Calculated properties

## baddeleyite-type HfO2, Ba-Nb pair (Ba_Hf–Nb_Hf), charge -1, atom: Nb with 7 O at 1.87 to 2.37 Å, part of the defect
PBEsol ΔSCF on r²SCAN geometries results
remark: such values missed their lab check, which had only other elements
core-level Nb 3d binding-energy shift (relative to Nb on Hf's site at charge +1): -0.72 eV

## zircon-type HfSiO4, Ru in an interstitial position, most stable configuration on the diffusion path
r2SCAN results
remark: the supercell may bias an open shell's anisotropy; not checked against measurements
lowest principal value of the elastic dipole (positive if it expands the crystal) (charge +1, Fermi level at the valence band top): 7.7 eV
middle principal value of the elastic dipole (positive if it expands the crystal) (charge +1, Fermi level at the valence band top): 13.6 eV
highest principal value of the elastic dipole (positive if it expands the crystal) (charge +1, Fermi level at the valence band top): 18.2 eV